First-principles data

(100)-oriented tetragonal Al2CaGa2 surface (P4/nmm), t_film = 8.6 Å by PET-OMat-S (machine-learned potential) => surface energy σ 0.66 J/m²
(010)-oriented orthorhombic Al8CuRu3 surface (Immm), t_film = 8.3 Å by r²SCAN+SOC (remark: doubtful: it includes the strain energy of another functional's geometry) => surface energy σ 1.71 J/m²
(100)-oriented monoclinic Fe3NiPt2 surface (C2/m), t_film = 12.8 Å by EAM (force field) => surface energy σ 2.56 J/m²
(110)-oriented indium(III) phosphide surface, t_film = 6.2 Å by HSE12s (remark: doubtful: it includes the strain energy of another functional's geometry) => surface energy σ 0.75 J/m² [observed: surface energy 0.86 J/m² ((110) face, fracture surface energy)]
(100)-oriented tetragonal MoTa4 surface (I4/m), t_film = 7.3 Å by r²SCAN+D3(BJ) => surface energy σ 3.54 J/m²
(001)-oriented monoclinic Cu4Hf2Ni3 surface (C2/m), t_film = 12.0 Å by r²SCAN+rVV10 => surface energy σ 2.10 J/m²
(010)-oriented orthorhombic AlInSi2Sr3 surface (Imm2), t_film = 11.9 Å by DFT-LDA (remark: doubtful: it includes the strain energy of another functional's geometry) => surface energy σ 1.05 J/m²
(010)-oriented monoclinic Ag2HgSe3SiTe surface (Cm), t_film = 16.7 Å by HISS+SOC (remark: doubtful: it includes the strain energy of another functional's geometry) => surface energy σ 0.25 J/m²
(110)-oriented cubic Ba2CaO6Ru surface (Fm-3m), t_film = 5.9 Å by DFT (PBEsol) (remark: not the ground state) => surface energy σ 0.90 J/m²
(100)-oriented monoclinic Cu2La3Zn7 surface (C2/m), t_film = 13.2 Å by DFT (PBEsol) => surface energy σ 1.05 J/m²
FeCo5 (P-62m), (10-10) surface, 11.1 Å film by DFT-LDA (remark: doubtful: it includes the strain energy of another functional's geometry) => surface energy σ 3.48 J/m²
LiNbO2 (R3m), (11-20) surface, 10.1 Å film by HSE06 hybrid DFT => surface energy σ 2.37 J/m²
(110)-oriented cubic GeHfNi surface (F-43m), t_film = 8.2 Å by HSE03 (remark: doubtful: it includes the strain energy of another functional's geometry) => surface energy σ 2.36 J/m²
WTiO4 (P21212), (100) surface, 9.3 Å film by DFT (PBEsol) => surface energy σ 1.27 J/m²
(11-20)-oriented trigonal La2O3Y surface (P-3m1), t_film = 10.5 Å by DFT (PBEsol) => surface energy σ 1.44 J/m²
(001)-oriented monoclinic CoI2O6 surface (P21), t_film = 9.3 Å by HSE06 hybrid DFT => surface energy σ 0.45 J/m²
(110)-oriented monoclinic Ag3Au2Pd2 surface (C2/m), t_film = 11.0 Å by r²SCAN+SOC => surface energy σ 1.42 J/m²
(0001)-oriented hexagonal Ca3InN3 surface (P63/m), t_film = 12.5 Å by BLYP (remark: doubtful: it includes the strain energy of another functional's geometry) => surface energy σ 0.35 J/m²
(100)-oriented orthorhombic O4PtSn surface (Cmmm), t_film = 6.5 Å by BEEF-vdW => surface energy σ 1.17 J/m²
(11-20)-oriented hexagonal CuGeSr surface (P-6m2), t_film = 10.4 Å by DFT (PBEsol) => surface energy σ 1.02 J/m²
(100)-oriented tetragonal La4Sn3Y surface (I4/mcm), t_film = 12.4 Å by r2SCAN meta-GGA => surface energy σ 0.96 J/m²
(100)-oriented tetragonal MgPt2SrZn surface (I-4m2), t_film = 8.3 Å by r2SCAN meta-GGA => surface energy σ 1.10 J/m²
Np2Ni2In (P4/mbm), (100) surface, 10.5 Å film by rVV10 (remark: not the ground state; doubtful: it includes the strain energy of another functional's geometry) => surface energy σ 1.52 J/m²
(100)-oriented tetragonal GaIn2Mg5 surface (I4/mmm), t_film = 8.9 Å by DFT (PBEsol) => surface energy σ 0.68 J/m²